Simulation summary

Task: estimate the harmonic transition-state theory on RPBE//rev-vdW-DF2 result for the reaction RhO(MeCp)* → RhO* + (MeCp)* on Rh(100) (remark: a bond is so stretched that an adsorbate may be little more than its pieces).
Answer: log10 of the forward rate constant in s⁻¹ (200 °C) 5.0, log10 of the forward rate constant in s⁻¹ (300 °C) 6.3 and log10 of the forward rate constant in s⁻¹ (400 °C) 7.2

Task: estimate the harmonic transition-state theory on optB88-vdW//rev-vdW-DF2 result for SiF2N(CH3)2(a) → N(CH3)2(a) + SiF2(a), CoSi2(110), Co/Si termination (remark: the same calculation in rev-vdW-DF2 missed its lab check on barriers; the saddle has no imaginary mode on a rigid slab).
Answer: log10 of the forward rate constant in s⁻¹ (200 °C) 6.7, log10 of the forward rate constant in s⁻¹ (300 °C) 7.8, log10 of the forward rate constant in s⁻¹ (400 °C) 8.7 and log10 of the backward rate constant in s⁻¹ (300 °C, per site at unit coverages) 8.5

Q: What does harmonic transition-state theory on RPBE//rev-vdW-DF2 give for the reaction AlFI2* → AlFI* + I* on Al-terminated D023-ZrAl3(110)?
A: The log10 of the forward rate constant in s⁻¹ (200 °C) is 11.5, the log10 of the forward rate constant in s⁻¹ (300 °C) is 11.6, the log10 of the forward rate constant in s⁻¹ (400 °C) is 11.8, the log10 of the backward rate constant in s⁻¹ (300 °C, per site at unit coverages) is 10.7 and the log10 of the reaction probability per collision from the gas (300 °C) is 0.0.

Task: estimate the harmonic transition-state theory on RPBE//rev-vdW-DF2 result for CH3OH* dissociation to CH3O* and H* on the Ru(10-15) surface with 1.8 preadsorbed EtCp ligands per nm² (simulation cell of 1.69 nm² in the surface plane).
Answer: log10 of the forward rate constant in s⁻¹ (200 °C) 10.4, log10 of the forward rate constant in s⁻¹ (300 °C) 10.8, log10 of the forward rate constant in s⁻¹ (400 °C) 11.2 and log10 of the backward rate constant in s⁻¹ (300 °C, per site at unit coverages) 1.3

Task: estimate the harmonic transition-state theory on rev-vdW-DF2 result for the AlCl3* → AlCl2* + Cl* step on a NiAl(110) slab with Al/Ni termination and 2.4 acac per nm² already adsorbed (1.64 nm² cell, acac: acetylacetonate) (remark: this method missed its lab check on clean surfaces' barriers; the saddle has no imaginary mode on a rigid slab; may be too fast, as any rise to the separated fragments isn't counted).
Answer: log10 of the forward rate constant in s⁻¹ (200 °C) 10.2, log10 of the forward rate constant in s⁻¹ (300 °C) 10.5, log10 of the forward rate constant in s⁻¹ (400 °C) 10.7 and log10 of the reaction probability per collision from the gas (300 °C, if the layer doesn't block it) 0.0

Task: estimate the harmonic transition-state theory on rev-vdW-DF2 result for the dissociation of adsorbed CH3C(O)2CHC(CH3)O into adsorbed acetylacetonate and adsorbed O on Ir(100) (acac: acetylacetonate) (remark: this method missed its lab check on barriers).
Answer: log10 of the forward rate constant in s⁻¹ (200 °C) 12.2, log10 of the forward rate constant in s⁻¹ (300 °C) 12.5, log10 of the forward rate constant in s⁻¹ (400 °C) 12.6 and log10 of the backward rate constant in s⁻¹ (300 °C, per site at unit coverages) 8.1

Task: estimate the harmonic transition-state theory on rev-vdW-DF2 result for the reaction CO* → C* + O* on Mo(321) precovered with 9.0 CO per nm² (1.11 nm² cell) (remark: this method missed its lab check on clean surfaces' barriers; the surface itself rearranges; the layer rearranges into a lower form than its reference; the layer has a lower arrangement that the search missed; counts from the reactant's rearranged layer; the search may have missed a lower arrangement of the layer; no saddle was found on the path).
Answer: log10 of the forward rate constant in s⁻¹ (200 °C) 13.0, log10 of the forward rate constant in s⁻¹ (300 °C) 13.1 and log10 of the forward rate constant in s⁻¹ (400 °C) 13.1

Q: What does harmonic transition-state theory on RPBE//rev-vdW-DF2 give for hydrogen loss from adsorbed SiH2CH3 (SiH2CH3* → SiHCH3* + H*) on the Mo/Si-terminated (110) slab of tetragonal MoSi2?
A: The log10 of the forward rate constant in s⁻¹ (200 °C) is 10.5, the log10 of the forward rate constant in s⁻¹ (300 °C) is 10.9, the log10 of the forward rate constant in s⁻¹ (400 °C) is 11.3 and the log10 of the backward rate constant in s⁻¹ (300 °C, per site at unit coverages) is 7.7.

Q: What does harmonic transition-state theory on optB88-vdW//rev-vdW-DF2 give for N(CH3)2* → CH3NCH2* + H* on C-precovered, Si-terminated Mo3Si(110) (8.9 C/nm²) (simulation cell of 1.35 nm² in the surface plane) (remark: the same calculation in rev-vdW-DF2 missed its lab check on clean surfaces' barriers; the surface itself rearranges; the barrier may be too high, as the path starts above the reactants' lowest state; the layer rearranges into a higher form than its reference, and a lower one may exist; may include a further rebuilding of the surface)?
A: The log10 of the forward rate constant in s⁻¹ (200 °C) is -3.1, the log10 of the forward rate constant in s⁻¹ (300 °C) is -0.4, the log10 of the forward rate constant in s⁻¹ (400 °C) is 1.5 and the log10 of the backward rate constant in s⁻¹ (300 °C, per site at unit coverages) is 3.3.

Task: estimate the harmonic transition-state theory on rev-vdW-DF2 result for the reaction Al(C2H5)(hfac)* → Al(hfac)* + C2H5* on Al/Cu-terminated θ-CuAl2(101) (hfac: hexafluoroacetylacetonate) (remark: this method missed its lab check on barriers).
Answer: log10 of the forward rate constant in s⁻¹ (200 °C) 4.1, log10 of the forward rate constant in s⁻¹ (300 °C) 5.6, log10 of the forward rate constant in s⁻¹ (400 °C) 6.7 and log10 of the backward rate constant in s⁻¹ (300 °C, per site at unit coverages) 9.9

Task: estimate the harmonic transition-state theory on rev-vdW-DF2 result for H abstraction from Ru(CH3CH(CH2)CH3)F4* yielding Ru(CH3C(CH2)CH3)F4* + H* on Al/Ru-terminated RuAl(110) (remark: this method missed its lab check on barriers).
Answer: log10 of the forward rate constant in s⁻¹ (200 °C) 5.9, log10 of the forward rate constant in s⁻¹ (300 °C) 7.1, log10 of the forward rate constant in s⁻¹ (400 °C) 7.9 and log10 of the backward rate constant in s⁻¹ (300 °C, per site at unit coverages) 1.6

Task: estimate the harmonic transition-state theory on optB88-vdW//rev-vdW-DF2 result for the elementary step Ni(CH3N(CH2)CH2CH2N(CH3)CH3)_ad → Ni_ad + CH3N(CH2)CH2CH2N(CH3)CH3_ad on aluminum-terminated Ni2Al3(10-11) (remark: the same calculation in rev-vdW-DF2 missed its lab check on barriers; the surface itself rearranges).
Answer: log10 of the forward rate constant in s⁻¹ (200 °C) 1.0, log10 of the forward rate constant in s⁻¹ (300 °C) 3.1 and log10 of the forward rate constant in s⁻¹ (400 °C) 4.6

Q: What does harmonic transition-state theory on r2SCAN+rVV10//rev-vdW-DF2 give for the decomposition of surface-bound SiH3Cl to surface-bound SiH2Cl and H on Si-terminated MnP-type RhSi(011) (b < a < c) bearing a Cl precoverage of 8.8 per nm² (simulation cell of 1.58 nm² in the surface plane) (remark: the same calculation in rev-vdW-DF2 missed its lab check on clean surfaces' barriers)?
A: The log10 of the forward rate constant in s⁻¹ (200 °C) is 5.1, the log10 of the forward rate constant in s⁻¹ (300 °C) is 6.1, the log10 of the forward rate constant in s⁻¹ (400 °C) is 6.9 and the log10 of the reaction probability per collision from the gas (300 °C, if the layer doesn't block it) is -6.9.